First-principles data

With MS0, we obtain for Ag$_{\mathrm{Mn}}$ in β-Mn$_{3}$Al$_{9}$Si (1 in 6) (remark: doubtful: the moment doesn't fit the electron count, so bands are partly filled on this k-mesh) a total magnetization of the cell of 8.22 μB and a maximum local spin moment of 1.939 μB.